Computed values

HSE gives Re_Si in beta-silicon nitride [P6₃/m, #176] (charge 0, spin 1/2, about Cs symmetry, nucleus: Re with 5 N at 1.89 to 2.58 Å, part of the defect and with the most spin) (remark: transition-metal guests' couplings missed their lab check; the orbital term is left out, and may be large) an anisotropic ¹⁸⁷Re hyperfine constant b (A∥ = a + 2b) of -223 MHz.
r²SCAN gives an In atom (bonded to 5 O; 3.29 Å from the defect) at interstitial H (charge -1; as a hydroxyl; nearest metals In at 2.6 Å, In at 2.6 Å, In at 2.7 Å, Zn at 2.9 Å and In at 2.9 Å) in amorphous indium zinc oxide with an atomic In:Zn ratio of 5:1 (remark: not checked against measurements; a learned potential made the glass; it may ionize in a larger cell; metals trap two of the electrons, and in HSE06 such forms are almost never as stable as charge +1; includes a lasting rearrangement of the glass; without the cell's charged background, about 0.2 eV higher per unit of positive charge; with the core hole its sign may differ) an initial-state indium 1s core-electron binding energy minus its mean value in the film without defects of -0.10 eV and an initial-state chemical shift of the In 1s XPS binding energy from the same atom's defect-free value of 0.12 eV.
PBEsol (partly with r2SCAN force constants) + T-matrix gives Co_C in 4H-silicon carbide (4H, Co_C(k), q = +1, Co atom relaxed off-site, akin to an Co_i–vacancy complex) (remark: not checked against measurements; the defect's scattering is probably a little low; a charged defect's resonance can depend on the cell's size; from a small supercell, whose images affect the defect strongly; rough, as a distortion around the defect is nearly unstable) a lowest phonon scattering resonance frequency (sharp or broad) from phase-shift analysis of 2.6 THz.
DD-r2SCAN gives the (Fe_Ga–Ge_Ga) defect complex in monoclinic gallium oxide (minimum-energy configuration at every charge state) (remark: the supercell may bias an open shell's anisotropy; not checked against measurements) a slope of the defect formation energy versus biaxial strain in the (001) plane (tensile positive) for charge state 0 of -80 meV/% and a formation energy change per unit tensile strain under [100] uniaxial stress, defect charge 0 of -17 meV/%.
r2SCAN+rVV10 gives the Mo(110)/wz-Al₀.₆₇Sc₀.₃₃N(0001)/Mo(110) heterostructure under short-circuit conditions (8 cation planes thick, ordered alloy with zigzag chains of the rarer cation, bcc Mo strained to fit the film, abrupt single-domain model, with 1/3 H added for each outermost cation at its top interface, polarized away from the top interface, planes counted from the interface that the polarization points away from) (remark: not checked against measurements) an avg. cation Bader charge, cation plane no. 1 of 2.19 e, an avg. cation Bader charge, cation plane no. 2 of 2.22 e, an avg. cation Bader charge, cation plane no. 3 of 2.23 e, an avg. cation Bader charge, cation plane no. 4 of 2.22 e, an avg. cation Bader charge, cation plane no. 5 of 2.22 e and an avg. cation Bader charge, cation plane no. 6 of 2.22 e.
GGA-PBEsol gives a single Co adatom on the Ta(110) surface alloy with 25 at.% Pt in the outermost layer (remark: not checked against measurements; may be too low, as the atom has already sunk at this saddle; the added element's arrangement is assumed) an adatom–substrate atom exchange barrier of 0.657 eV.
binary-encounter-Bethe (BEB) theory on G0W0 levels//ωB97X-D3(BJ) gives gaseous Rh(O)H (name: hydridooxorhodium) (remark: not checked against measurements) a maximum total ionisation cross section by electron impact of 8.22 Å² and a position of the maximum in the electron ionisation cross-section of 82 eV.
HSE gives Ga on Hf's site near the interface of amorphous HfO2 on amorphous In3GaZn2O8 (1.9 Å into the amorphous HfO2 from interface 1, at a site bonded to 8 O) (remark: one site in one model; a metastable level; this method missed its lab check) an ε(0/-1) − E_VBM, a-In₃GaZn₂O₈ of 0.85 eV, a thermodynamic transition level (0/-1), energy below the conduction band minimum of amorphous In₃GaZn₂O₈ of 1.41 eV, an ε(0/-1) − E_VBM, a-HfO₂ of 1.29 eV and a thermodynamic transition level (0/-1), energy below the conduction band minimum of amorphous HfO₂ of 4.27 eV.